Calculated properties

| Formula | Space group | Case | Method | Average electron speed at the Fermi level [10⁵ m/s] |
|---|---|---|---|---|
| SnCdS$_{2}$ | P4mm, #99 | at 0.5 GPa | LDA | 4.333 |